Nb5Rh3 in P63/mcm by r2SCAN => net magnetic moment 0.00 μB per atom
BiHfNi in F-43m, spin-restricted by r2SCAN => volume 20.0 Å³ per atom